Computed values

BaCaBi2O4I2 (Amm2, no. 38), under biaxial strain of +1% in the (001) plane by r2SCAN => energy difference ΔE with respect to the unstrained lattice 1.609 meV atom⁻¹, direction-averaged in-plane stress σip (positive for tension) 1.081 GPa
Mg3ZnO4 (Pm-3m), +1% biaxial strain in the (001) plane by N12 => energy difference ΔE with respect to the unstrained lattice 1.500 meV atom⁻¹, direction-averaged in-plane stress σip (positive for tension) 2.905 GPa
hexagonal diamond silicon, under biaxial strain of -0.75% in the (0001) plane by PBEsol => energy difference ΔE with respect to the unstrained lattice 1.656 meV atom⁻¹, direction-averaged in-plane stress σip (positive for tension) -1.731 GPa
Ag2CdGeTe2Se2 (C2), +1.5% biaxial strain in the (100) plane by PET-OMAD-S (machine-learned potential) => energy difference ΔE with respect to the unstrained lattice 1.575 meV atom⁻¹, direction-averaged in-plane stress σip (positive for tension) 0.559 GPa